{"formula": "amorphous oxide of Ga and Zn in the atomic ratio 5:1", "case": "Zn atom (bonded to 4 O at 1.93 to 2.07 Å), defect-free quenched configuration #4", "xc": "HSE06 on r2SCAN geometries", "remark": "such values missed their lab check; a learned potential made the glass", "C_Q(⁶⁷Zn) [MHz]": 20.7}
{"formula": "Cu", "sg": "Fm-3m", "case": "ordered alloy with Si substituting for 1 of 16 Cu atoms, neutral Im-3m Cu15Si cell, [110] uniaxial tensile loading, all other stresses relaxed to zero", "xc": "PBEsol", "true stress σ at a tensile strain of 1% [GPa]": 1.43, "true stress σ at a tensile strain of 2.5% [GPa]": 3.15, "true stress σ at a tensile strain of 5% [GPa]": 4.84, "true stress σ at a tensile strain of 6.2% [GPa]": 5.18, "true stress σ at a tensile strain of 7% [GPa]": 5.24, "true stress σ at a tensile strain of 7.5% [GPa]": 5.21}